Simulation summary

1. the gas-phase dissociation InMe2(OiPr)⁻ → InMe2 + OiPr⁻: ωB97M-V//ωB97X-D3(BJ) (remark: not checked against measurements) D(0 K) 2.26 eV
2. gas-phase dissociation GeMe2F⁻ → GeMe2⁻ + F: ωB97M-V//ωB97X-D3(BJ) (remark: not checked against measurements) D(0 K) 5.61 eV
3. gas-phase dissociation YCl3(NHMe2)⁺ (in loosely held pieces) → YCl2(NHMe2)⁺ + Cl: ωB97M-V//ωB97X-D3(BJ) (remark: not checked against measurements) D(0 K) 1.84 eV
4. RuOCl⁺ → RuO⁺ + Cl (gas phase): ωB97M-V//ωB97X-D3(BJ) (remark: not checked against measurements; a ground state's spin is unsure) D(0 K) 2.96 eV